Calculated properties

Task: estimate the DFT (r2SCAN) result for SrCa<sub>2</sub>LaCo (space group P4/mmm, no. 123).
Answer: ρ × λ (worst axis) 50.4 ×10⁻¹⁶ Ω m² and degree of spin polarization of the current -9 %